- diamond(111), with one H on each top C atom, after adsorbing 2.3 HF per nm², 0.88 nm² cell: r2SCAN+rVV10 (remark: a rebuilt layer, which a real surface needn't reach; this method missed its lab check on level shifts) shift of the vacuum level from the unmodified surface (against the potential deep in the slab) 0.90 eV
- OH-terminated bixbyite Y2O3(111) with a bridging OH density of 3.1 nm⁻², Cl atom (bonded to 3 Y of the surface) of reacted HfCl4 (split into Cl3Hf (on O and Y) and Cl (on Y)), coverage 0.52 per nm²: r2SCAN on r2SCAN+rVV10 geometries (remark: other products may be lower) Bader charge of Cl (ground state) -0.82 e, Bader charge of Cl (with the core hole, counting its charge) -0.01 e, adsorbate's gain of Bader electrons with the core hole (which overstates the charge transfer) 0.16
- surface reaction CH2C(C)C(C)CH2_ads → CH2C(C)CC_ads + CH2_ads at the Al/Ru-terminated (110) surface of RuAl: harmonic transition-state theory on RPBE//rev-vdW-DF2 log10 of the forward rate constant in s⁻¹ (200 °C) -1.3, log10 of the forward rate constant in s⁻¹ (300 °C) 1.3, log10 of the forward rate constant in s⁻¹ (400 °C) 3.1, log10 of the backward rate constant in s⁻¹ (300 °C, per site at unit coverages) 4.3
- c-boron nitride, carbon atom occupying a nitrogen lattice site neighboring interstitial hydrogen (C_N–H_i), charge -1, spin 1/2, about Cs symmetry, nucleus: B with 1 H at 1.39 Å, 2 N at 1.51 Å and 1 C at 1.52 Å, with the most spin: HSE06 (remark: this charge is never the stable one) quadrupole coupling eQVzz/h of ¹¹B -1.22 MHz, field-gradient asymmetry η 0.02, net spin on the atom (in its Voronoi cell) 0.348 electrons, net s spin on the atom (in its PAW sphere) 0.023 electrons, net p spin on the atom (in its PAW sphere) 0.274 electrons
- cubic zinc(II) sulfide, gold atom occupying a zinc lattice site (AuZn), net spin 1 μB at charge 0 and 0 μB at charge -1: HISS (remark: such values missed their lab check) emission width at 0 K (electron capture at charge 0) 0.20 eV, emission width at 0 K (hole capture at charge -1) 0.18 eV
- reaction Ni(dmap)2* → Ni(CH3N(CH3)CH2C(CH3)O)(dmap)* + H* on Al-terminated NiAl(100), dmap: 1-dimethylamino-2-propoxide: r2SCAN+rVV10//rev-vdW-DF2 (remark: the same calculation in rev-vdW-DF2 missed its lab check; a bond is so stretched that an adsorbate may be little more than its pieces; the barrier may be too low, as DFT didn't follow the whole path) activation barrier from the adsorbed reactant 0.89 eV
- polar orthorhombic HfO2 (space group Pca2_1) with 6.25% of the cations replaced by Al and 6.25% by Ta, clamped to the polar phase's (001) plane at +2% biaxial strain, in its own lowest orientation, one quasi-random Hf28Al2Ta2O64 cell: r2SCAN (remark: not checked against measurements) energy relative to the monoclinic film 72.5 meV per formula unit
- *CH3NH2 → *CH2NH2 + *H on the Si/Ti-terminated Ti5Si3(0001) facet: optB88-vdW//rev-vdW-DF2 (remark: the same calculation in rev-vdW-DF2 missed its lab check; the program warned about an electronic state) activation barrier from the adsorbed reactant 0.62 eV, energy of the transition state relative to the gas-phase reactant -0.82 eV
- Al(CH3)3* → Al(CH3)2* + CH3* on F-precovered, Al-terminated Al3Ta(110) (15.1 F/nm²), 1.4 nm² cell: RPBE//rev-vdW-DF2 (remark: the layer has a lower arrangement that the search missed; the surface itself rearranges; counts from the reactant's rearranged layer; the top may be too high, as its layer is in a higher form than the reactant's; the search may have missed a lower arrangement of the layer; may include a further rebuilding of the surface; the path may rise further; any barrier to entering the layer is left out; only an estimate, as no saddle converged) energy of the transition state relative to the gas-phase reactant 0.31 eV
- Si dangling bond (two O neighbors and one Si neighbor) near the interface between SiO2 and Si0.75Ge0.25(110) pseudomorphically strained to Si, 1.4 Å into the amorphous SiO2 from interface 1, total charge 0, reaction: Si-H + HCl → Si-Cl + H2: HSE06 (remark: one path at one site in one model; the products have a lower arrangement; not checked against measurements) reverse barrier 1.62 eV, reaction energy (final less initial state) -0.29 eV
- bare Pt(111), ordered monolayer of the carboxylic acid C8H8O2 (R-COOH → RCOO* + ½ H2, R = benzyl), 5 molecules per nm², 2 per cell: optB88-vdW on rev-vdW-DF2 geometries (remark: not checked against measurements) reaction energy per molecule (from the uncoated surface and the gas, negative if favourable) -0.77 eV
- HfZrO4 (hafnium zirconate) in Pc, aluminum atom occupying a hafnium lattice site neighboring a titanium atom occupying a hafnium lattice site (AlHf–TiHf), polar orthorhombic phase, Hf and Zr in alternate (001) planes, charge -2, spin 1/2, about C1 symmetry, nucleus: Hf with 7 O at 2.01 to 2.32 Å, 3.77 Å from the atom with the most spin: r2SCAN on HSE06 geometries (remark: hardly checked against measurements for such a metal; the isotropic part lacks core polarization) isotropic ¹⁷⁷Hf hyperfine coupling a 1.53 MHz, axial ¹⁷⁷Hf hyperfine coupling b (A∥ = a + 2b) 0.23 MHz
- (CH3)3CNH2* → CH3C(CH2)(CH3)NH2* + H* on Rh(111) at an hfac precoverage of 1.3 nm⁻², 1.57 nm² cell, hfac: hexafluoroacetylacetonate: RPBE//rev-vdW-DF2 activation barrier from the adsorbed reactant 0.75 eV
- reaction Ir(C2H4)2(acac)* → Ir(CH3C(O)CC(CH3)O)(C2H4)2* + H* on Ir(211) precovered with 5.5 H per nm², 1.82 nm² cell, acac: acetylacetonate: optB88-vdW//rev-vdW-DF2 (remark: the same calculation in rev-vdW-DF2 missed its lab check on clean surfaces' barriers) activation barrier from the adsorbed reactant 1.14 eV, energy of the transition state relative to the gas-phase reactant -0.84 eV, energy of the transition state less that on the clean surface, both relative to the gas 1.46 eV
- bcc elemental tantalum, zirconium-vacancy complex (ZrTa–VTa), in the lowest form on its migration path: RPBE (remark: the same calculation in PBEsol missed its lab check) relaxation volume -4.3 Å³
- AlN in the NaCl (B1) structure containing 8.33% lithium and 8.33% vanadium on the metal sites, stress-free, one quasi-random Al40Li4V4N48 cell: PBEsol (remark: the same calculation in HSE06 missed its lab check) calculated band gap (counting any defect levels) 0.6 eV
- NiSi in Pnma, interstitial O, most stable site, O next to 1 Si and 3 Ni, O taken from H2O with release of H2: r2SCAN (remark: not checked against measurements) solution energy (without zero-point energy) 2.49 eV, solution energy (with zero-point energy) 2.28 eV
- slab model of the tetragonal ZrO2 (101) surface (P42/nmc, free-standing, 6 cation layers), indexed on a 3.6 × 3.6 × 5.2 Å cell, with 2 H2O taken up on each face per 45 Å² cell: r2SCAN+rVV10 (remark: not checked against measurements) effective coordination number in cation layer 1 (counted from the surface, mean of both faces) 5.8, effective coordination number in cation layer 2 (counted from the surface, mean of both faces) 6.3, effective coordination number in cation layer 3 (counted from the surface, mean of both faces) 6.5
- LaSi2 (lanthanum disilicide) in I4_1/amd, random vacancies on the La sublattice, 6.2 per 100 lattice sites, or 19% of the La sites: PBEsol (remark: from only two cells) density 4.54 g/cm³, volume change from the perfect crystal with as many sites (uncertain by 0.5 points or more) -1.9 %
- a-GaZnO (Ga:Zn = 2:1), O atom (of a hydroxyl; neighbours Ga at 1.86 Å (which has 4 O), Ga at 2.00 Å (5 O); H at 0.979 Å; 0.98 Å from the defect) at interstitial H (charge -1; as a hydroxyl; nearest metals Ga at 2.4 Å, Ga at 2.6 Å, Ga at 2.9 Å, Zn at 3.0 Å and Ga at 3.1 Å): r2SCAN (remark: not checked against measurements; a learned potential made the glass; metals trap two of the electrons; without the cell's charged background, about 0.2 eV higher per unit of positive charge; with the core hole its sign may differ) initial-state O 1s binding-energy shift (relative to its element's mean in the defect-free film) 0.96 eV, initial-state O 1s binding-energy shift (relative to the same atom without the defect) 0.62 eV
- a shorted capacitor of polar (Pca21) ZrO2 (001) between W(110) electrodes, 8 cation planes thick, bcc W strained to fit the film, abrupt single-domain model, polarization counted from cubic fluorite, with 1/2 O added for each outermost cation at its top interface: PBEsol on r2SCAN+rVV10 geometries (remark: not checked against measurements; such voltages were far off in lab checks, mostly with the wrong sign) built-in voltage (top electron barrier minus bottom, at zero displacement field) -0.31 V
- clean Mo(110), C atom (bonded to 3 H and N) of intact adsorbed MeNH2, coverage 0.89 per nm²: r2SCAN+rVV10 bond length C-H 1.09 Å, bond length C-N 1.48 Å, height above the adsorbate-free surface's top heavy atom 3.2 Å
- bare TiN(100) surface, reaction MgCp2 → Mg(C5H5)* + C5H5* (dissociative adsorption), 1.16 nm² cell: r2SCAN+rVV10 (remark: not checked against measurements; a structure isn't fully relaxed) reaction energy (from the separated reactants to the product) -0.93 eV
- a-InZnO (In:Zn = 1:3), Zn atom (with a share of the trapped electrons; neighbours O at 2.00, 2.09 and 2.14 Å; nearest metal Zn at 2.47 Å; 1.85 Å from the defect) at an O vacancy holding one H (charge -1; as H on metal; the missing O was bonded to 1 In and 3 Zn; nearest metals Zn at 1.5 Å, Zn at 1.9 Å, In at 2.2 Å, Zn at 2.7 Å and Zn at 2.9 Å): LAK on r2SCAN geometries (remark: such values missed their lab check; a learned potential made the glass; it may ionize in a larger cell; metals trap two of the electrons, and in HSE06 such forms are almost never as stable as charge +1) quadrupole coupling C_Q of ⁶⁷Zn 43.3 MHz, field-gradient asymmetry η 0.21
- beta-gallia in C2/m, calcium atom occupying a gallium lattice site neighboring a hafnium atom occupying a gallium lattice site (CaGa–HfGa), in its lowest form at each charge: HSEsol (remark: not checked against measurements) relaxation volume (charge 0) 19.9 Å³, slope of the formation energy with tensile biaxial strain in the (001) plane (charge 0) -339 meV/%, slope of the formation energy with tensile strain under uniaxial stress along [100] (charge 0) -72 meV/%
- silylated SiO2 (α-cristobalite, (101) face) with 2.4 –OSi(CH₃)₃ and 2.4 residual OH per nm², C atom (in a molecule with no bond to the surface; bonded to 3 H and C) of intact adsorbed Si(nPr)(OMe)3, coverage 0.61 per nm²: r2SCAN ΔSCF on r2SCAN+rVV10 geometries (remark: its lab check passed, but had no case like this; one of several forms of this termination) core-level C 1s binding energy (from the vacuum level of the adsorbate-free surface, calibrated to one measured line) 290.09 eV
- gaseous CrOCl4, name: tetrachlorooxochromium: r2SCAN-D4//ωB97X-D3(BJ) (remark: not checked against measurements) vertical ionization energy 10.36 eV
- initially clean ZrN(100) with 9.5 nm⁻² N exchanged for O, reaction N(surface) + H2O(g) + 1/2 H2(g) → O(surface) + NH3(g), 0.84 nm² cell: rev-vdW-DF2//r2SCAN+rVV10 (remark: not checked against measurements) mean reaction energy (from zero up to this coverage) 0.00 eV, mean reaction energy (from 7.2 per nm² up to this coverage) 0.20 eV
- amorphous In-Ga oxide (In:Ga = 1:2), O atom (neighbours Ga at 1.86 Å (which has 3 O), Ga at 1.86 Å (5 O), In at 2.17 Å (5 O); 2.96 Å from the defect) at an O vacancy with one H 2.5 Å away (charge 0; as H on metal; the missing O was bonded to 1 In and 3 Ga; the metals nearest to the vacant site are Ga at 1.8 Å, Ga at 2.0 Å, Ga at 2.3 Å, In at 2.6 Å and Ga at 3.2 Å): r2SCAN (remark: not checked against measurements; a learned potential made the glass; this form is never the stable one in HSE06) isotropic ¹⁷O hyperfine coupling -41.0 MHz, principal ¹⁷O hyperfine value (smallest in size) -33.9 MHz, principal ¹⁷O hyperfine value (middle in size) -34.1 MHz, principal ¹⁷O hyperfine value (largest in size) -55.0 MHz
- amorphous In-Ga oxide (In:Ga = 2:1), In atom (bonded to 6 O at 2.06 to 2.30 Å) (the higher in coupling of 2 such), defect-free, quenched sample 7: r2SCAN with semicore states (remark: such values missed their lab check, which had only other elements; a learned potential made the glass) quadrupole coupling C_Q of ¹¹⁵In -194 MHz
- InGaZnO4 in a low-density amorphous state at 5.53 g/cm³, Ga atom (bonded to 4 O; 3.35 Å from the defect) at two interstitial H from a split H2 (charge 0; as one H on metal and a hydroxyl; the metals nearest to either H are Zn at 1.6 Å, Ga at 2.4 Å, Zn at 2.5 Å, Ga at 2.6 Å and Zn at 2.7 Å): LAK on r2SCAN geometries (remark: such values missed their lab check; a learned potential made the glass) quadrupole coupling C_Q of ⁷¹Ga -19.3 MHz
- wurtzite gallium mononitride in P6_3mc, phosphorus atom occupying a nitrogen lattice site neighboring a phosphorus atom occupying a nitrogen lattice site (PN–PN), charge +1, spin 1/2, about Cs symmetry, nucleus: P with 4 Ga at 2.23 to 2.29 Å, part of the defect and with the most spin, mean of 2 alike: r2SCAN on HSE06 geometries (remark: this charge is never the stable one) net spin on the atom (in its Voronoi cell) 0.265 electrons